Simulation summary

Q: What does BEEF-vdW give for the (010) face of Be₂ZnSe₃ (Cc, no. 9) (t_film = 11.3 Å)?
A: The ionization energy is 6.0 eV.

Task: estimate the r2SCAN result for the (100) face of YFe₄As₂ (P4₂/mnm, no. 136) (t_film = 10.7 Å) (remark: doubtful).
Answer: γ_surf 1.5 J/m2

Task: estimate the r2SCAN+SOC result for the (010) surface of Ca2AuGe2 (C2/m) (4.4 Å film) (remark: doubtful: it includes the strain energy of another functional's geometry).
Answer: γ_surf 1.0 J/m2

Task: estimate the r2SCAN result for the (100) surface of Hf4TiC5 (I4/m) (3.6 Å film).
Answer: vacuum work function 3.7 eV

Q: What does r2SCAN give for the (100) face of BaCuSF (P4/nmm, no. 129) (t_film = 4.0 Å)?
A: The ionization energy is 3.6 eV.

Q: What does r2SCAN+D3(BJ) give for a neutral Se vacancy (site 2 of 2) in La4Cu4O4SSe3 (P4mm) (32-atom cell)?
A: The theoretical largest eigenvalue gap in the neighborhood of the Fermi level is 1.722 eV and the theoretical HOMO-LUMO energy gap ΔE_HL is 1.722 eV.

Q: What does HSE06+D3(BJ) give for P at the Se position (site 3 of 3) in Bi₄Sb₂Se₃Te₆ (P3m1, no. 156) (on 1 of 9 sublattice sites)?
A: The theoretical largest eigenvalue gap in the neighborhood of the Fermi level is 0.499 eV and the theoretical HOMO-LUMO energy gap ΔE_HL is 0.000 eV.

Task: estimate the r2SCAN result for the (11-20) face of HfZrB₄ (P6/mmm, no. 191) (t_film = 6.3 Å).
Answer: near-Fermi-level density of states (DOS, window half-width ≈ 0.2 eV) 0.368 states/eV per atom

Q: What does PBEsol give for In at the Ge position (site 2 of 2) in La₅Ge₂Sb (Fmmm, no. 69) (on 1 of 8 sublattice sites)?
A: The near-Fermi-level density of states (DOS, window half-width ≈ 0.4 eV) is 1.097 states/eV per atom.

Task: estimate the HSE06 result for a neutral Sb-on-As antisite (site 1 of 2) in Y6Sb2As3Te (P-1) (36-atom cell, from the pure elements) (remark: doubtful: it includes the strain energy of another functional's geometry).
Answer: defect formation enthalpy ΔH_f 1.0 eV

Q: What does HSE06 give for the (10-11) face of BaMg₃ (P6₃/mmc, no. 194) (t_film = 8.2 Å) (remark: doubtful: it includes the strain energy of another functional's geometry)?
A: The γ_surf is 0.4 J/m2.

Task: estimate the PBEsol result for K₂ZrTaO₆ (Fm-3m, no. 225).
Answer: near-Fermi-level density of states (DOS, window half-width ≈ 0.4 eV) 0.481 states/eV per atom

Q: What does HISS give for InAl₂NP₂ (I-4m2, no. 119)?
A: The conduction-band effective mass is 0.17 m0.

Task: estimate the MS0 result for Sc₂Ag₂CrW₃O₁₆ (P-4m2, no. 115) (remark: doubtful: it includes the strain energy of another functional's geometry).
Answer: ΔE_mix vs. I-4m2 ScAgCr₂O₈ and I-4m2 ScAgW₂O₈ -19.46 meV per atom

Q: What does mTASK give for the (001) face of PtAgO₂ (P2/m, no. 10) (t_film = 19.5 Å)?
A: The theoretical band gap is 0.0 eV.

Task: estimate the rMS-RPBEl result for Nb substituting for Zr (site 3 of 3) in Zr3SSe3Te2 (P3m1) (1 in 12).
Answer: near-Fermi-level density of states (DOS, window half-width ≈ 0.4 eV) 0.310 states/eV per atom

Q: What does r2SCAN give for the (110) surface of YScInAl (F-43m) (7.5 Å film)?
A: The near-Fermi-level density of states (DOS, window half-width ≈ 0.2 eV) is 1.002 states/eV per atom.

Task: estimate the HSEsol result for I at the Te position (site 2 of 2) in Sc₄GeTe₃ (Cmmm, no. 65) (on 1 of 12 sublattice sites).
Answer: near-Fermi-level density of states (DOS, window half-width ≈ 0.4 eV) 0.400 states/eV per atom

Task: estimate the LDA result for the (010) surface of Zr2S3 (C2/m) (16.1 Å film).
Answer: vacuum work function 4.4 eV

Q: What does PBEsol give for a neutral Be vacancy in BeNi₂Si (P4/mmm, no. 123) (calculated in a cell of 32 atoms)?
A: The near-Fermi-level density of states (DOS, window half-width ≈ 0.4 eV) is 0.471 states/eV per atom.

Task: estimate the HISS result for a neutral Ca vacancy in CaCr₂HfO₆ (R3, no. 146) (calculated in a cell of 40 atoms).
Answer: theoretical largest eigenvalue gap in the neighborhood of the Fermi level 3.507 eV, theoretical HOMO-LUMO energy gap ΔE_HL 0.202 eV, total spin moment m_s of the cell 2 μB and maximum spin magnetic moment on a single atom 2.624 μB

Q: What does SG4 give for Li₂HgSnS₃Te (Cm, no. 8)?
A: The E_f is -0.6 eV atom⁻¹.

Q: What does HSE06 give for a neutral Ga vacancy in GaAl₃AsSb₃ (Amm2, no. 38) (calculated in a cell of 32 atoms)?
A: The theoretical largest eigenvalue gap in the neighborhood of the Fermi level is 0.774 eV and the theoretical HOMO-LUMO energy gap ΔE_HL is 0.000 eV.

Task: estimate the HISS result for a neutral Pt vacancy (site 3 of 4) in SrPt4ZnSb (P-1) (42-atom cell).
Answer: near-Fermi-level density of states (DOS, window half-width ≈ 0.4 eV) 0.259 states/eV per atom